{"formula": "PdNdKO3", "sg": "C2/m, No. 12", "xc": "r2SCAN", "fixed-lattice dE_VBM/dT at 300 K [meV/K]": 0.16, "zero-point shift ΔE_VBM without lattice expansion [meV]": 178, "valence band edge shift at 300 K (fixed lattice) [meV]": 203}
{"formula": "tetragonal BaO2", "sg": "I4/mmm, No. 139", "xc": "r2SCAN", "fixed-lattice dE_VBM/dT at 300 K [meV/K]": 0.29, "zero-point shift ΔE_VBM without lattice expansion [meV]": 298, "valence band edge shift at 300 K (fixed lattice) [meV]": 338}
{"formula": "MgSnSb2", "sg": "I-42d", "xc": "r2SCAN", "fixed-lattice dE_CBM/dT at 300 K [meV/K]": -0.17, "zero-point shift ΔE_CBM excluding lattice expansion [meV]": -12, "electron–phonon renormalisation of the conduction band minimum at 300 K with fixed lattice parameters [meV]": -55}
{"formula": "stannite HgCu2GeS4", "xc": "r2SCAN", "fixed-lattice dE_VBM/dT at 300 K [meV/K]": -0.05, "zero-point shift ΔE_VBM without lattice expansion [meV]": 12, "valence band edge shift at 300 K (fixed lattice) [meV]": -5}
{"formula": "delafossite CuPrO2", "xc": "r2SCAN", "fixed-lattice dE_CBM/dT at 300 K [meV/K]": -0.32, "zero-point shift ΔE_CBM excluding lattice expansion [meV]": -109, "electron–phonon renormalisation of the conduction band minimum at 300 K with fixed lattice parameters [meV]": -171}
{"formula": "otavite (CdCO3)", "sg": "R-3c, No. 167", "xc": "r2SCAN", "fixed-lattice dE_CBM/dT at 300 K [meV/K]": -0.55, "zero-point shift ΔE_CBM excluding lattice expansion [meV]": -209, "electron–phonon renormalisation of the conduction band minimum at 300 K with fixed lattice parameters [meV]": -315}
{"formula": "MgO", "sg": "Fm-3m, No. 225", "xc": "r2SCAN", "fixed-lattice dE_VBM/dT at 300 K [meV/K]": 0.22, "zero-point shift ΔE_VBM without lattice expansion [meV]": 335, "valence band edge shift at 300 K (fixed lattice) [meV]": 361}
{"formula": "LiNbO2", "sg": "R3m", "xc": "r2SCAN", "fixed-lattice dE_VBM/dT at 300 K [meV/K]": 0.06, "zero-point shift ΔE_VBM without lattice expansion [meV]": 68, "valence band edge shift at 300 K (fixed lattice) [meV]": 76}
{"formula": "Ga4SiO8", "sg": "C2/m, No. 12", "xc": "r2SCAN", "fixed-lattice dE_VBM/dT at 300 K [meV/K]": 0.36, "zero-point shift ΔE_VBM without lattice expansion [meV]": 426, "valence band edge shift at 300 K (fixed lattice) [meV]": 481}
{"formula": "Cd2TeSe", "sg": "I-42d, No. 122", "xc": "r2SCAN", "fixed-lattice dE_CBM/dT at 300 K [meV/K]": -0.12, "zero-point shift ΔE_CBM excluding lattice expansion [meV]": -16, "electron–phonon renormalisation of the conduction band minimum at 300 K with fixed lattice parameters [meV]": -46}
{"formula": "Zn7MgO8", "sg": "Cm, No. 8", "xc": "r2SCAN", "fixed-lattice dE_VBM/dT at 300 K [meV/K]": 0.18, "zero-point shift ΔE_VBM without lattice expansion [meV]": 158, "valence band edge shift at 300 K (fixed lattice) [meV]": 185}
{"formula": "trirutile Ta2ZnO6", "xc": "r2SCAN", "fixed-lattice dE_VBM/dT at 300 K [meV/K]": 0.29, "zero-point shift ΔE_VBM without lattice expansion [meV]": 249, "valence band edge shift at 300 K (fixed lattice) [meV]": 294}
{"formula": "zinc-blende ZnSe", "xc": "r2SCAN", "fixed-lattice dE_CBM/dT at 300 K [meV/K]": -0.17, "zero-point shift ΔE_CBM excluding lattice expansion [meV]": -24, "electron–phonon renormalisation of the conduction band minimum at 300 K with fixed lattice parameters [meV]": -65}
{"formula": "wurtzite-stannite MgCu2SiSe4", "xc": "r2SCAN", "fixed-lattice dE_CBM/dT at 300 K [meV/K]": -0.21, "zero-point shift ΔE_CBM excluding lattice expansion [meV]": -36, "electron–phonon renormalisation of the conduction band minimum at 300 K with fixed lattice parameters [meV]": -80}
{"formula": "pyrochlore Sc2Si2O7", "sg": "Fd-3m", "xc": "r2SCAN", "fixed-lattice dE_CBM/dT at 300 K [meV/K]": -0.57, "zero-point shift ΔE_CBM excluding lattice expansion [meV]": -446, "electron–phonon renormalisation of the conduction band minimum at 300 K with fixed lattice parameters [meV]": -533}
{"formula": "antifluorite Mg2Ge", "xc": "r2SCAN", "fixed-lattice dE_CBM/dT at 300 K [meV/K]": -0.13, "zero-point shift ΔE_CBM excluding lattice expansion [meV]": -26, "electron–phonon renormalisation of the conduction band minimum at 300 K with fixed lattice parameters [meV]": -51}
{"formula": "MoW3S8", "sg": "P-6m2, No. 187", "xc": "r2SCAN", "fixed-lattice dE_CBM/dT at 300 K [meV/K]": -0.19, "zero-point shift ΔE_CBM excluding lattice expansion [meV]": -37, "electron–phonon renormalisation of the conduction band minimum at 300 K with fixed lattice parameters [meV]": -73}
{"formula": "chalcopyrite AgAlS2", "sg": "I-42d", "xc": "r2SCAN", "fixed-lattice dE_CBM/dT at 300 K [meV/K]": -0.17, "zero-point shift ΔE_CBM excluding lattice expansion [meV]": -51, "electron–phonon renormalisation of the conduction band minimum at 300 K with fixed lattice parameters [meV]": -81}
{"formula": "CaZn2As2", "sg": "P-3m1", "xc": "r2SCAN", "fixed-lattice dE_CBM/dT at 300 K [meV/K]": -0.12, "zero-point shift ΔE_CBM excluding lattice expansion [meV]": -23, "electron–phonon renormalisation of the conduction band minimum at 300 K with fixed lattice parameters [meV]": -50}
{"formula": "InAgP2Se6", "sg": "P-31c, No. 163", "xc": "r2SCAN", "fixed-lattice dE_CBM/dT at 300 K [meV/K]": -0.22, "zero-point shift ΔE_CBM excluding lattice expansion [meV]": -35, "electron–phonon renormalisation of the conduction band minimum at 300 K with fixed lattice parameters [meV]": -84}
{"formula": "rutile SnO2", "xc": "r2SCAN", "fixed-lattice dE_CBM/dT at 300 K [meV/K]": -0.14, "zero-point shift ΔE_CBM excluding lattice expansion [meV]": -102, "electron–phonon renormalisation of the conduction band minimum at 300 K with fixed lattice parameters [meV]": -124}
{"formula": "Ga2Zn3CdAg2S8", "sg": "P1, No. 1", "xc": "r2SCAN", "fixed-lattice dE_VBM/dT at 300 K [meV/K]": 0.15, "zero-point shift ΔE_VBM without lattice expansion [meV]": 54, "valence band edge shift at 300 K (fixed lattice) [meV]": 80}
{"formula": "NbInMg2O6", "sg": "R3, No. 146", "xc": "r2SCAN", "fixed-lattice dE_CBM/dT at 300 K [meV/K]": -0.23, "zero-point shift ΔE_CBM excluding lattice expansion [meV]": -255, "electron–phonon renormalisation of the conduction band minimum at 300 K with fixed lattice parameters [meV]": -285}
{"formula": "paratellurite (TeO2)", "xc": "r2SCAN", "fixed-lattice dE_CBM/dT at 300 K [meV/K]": -0.38, "zero-point shift ΔE_CBM excluding lattice expansion [meV]": -183, "electron–phonon renormalisation of the conduction band minimum at 300 K with fixed lattice parameters [meV]": -255}